First-principles data

ordered W0.75Mo0.25Te2 (P-6m2, No. 187)
functional: PET-OMAD-S (machine-learned potential)
remark: doubtful: it includes the strain energy of another functional's geometry
enthalpy of formation: -0.10 eV per atom

ordered CdS0.75Se0.25 (C2/m, No. 12)
functional: PBE
enthalpy of formation: -0.49 eV per atom

ZrTe5, nanosheet
functional: LAK
remark: doubtful: it includes the strain energy of another functional's geometry
enthalpy of formation: -0.43 eV per atom

ordered Zr0.5Ti0.5Ge (P4/mmm, No. 123)
functional: r²SCAN
enthalpy of formation: -0.66 eV per atom

TaHf7Si8 (Pmmm)
functional: PBEsol
enthalpy of formation: -0.50 eV per atom

LuAsSe2Te2 (P-6m2, No. 187)
functional: PET-OMat-S (machine-learned potential)
remark: doubtful: it includes the strain energy of another functional's geometry
enthalpy of formation: -0.51 eV per atom

ordered GeS0.5Se0.5 (R-3m, No. 166)
functional: revPBE
enthalpy of formation: -0.22 eV per atom

K2TaNbO6 (P4/mmm, No. 123)
functional: MACE-MPA-0 (machine-learned potential)
enthalpy of formation: -2.70 eV per atom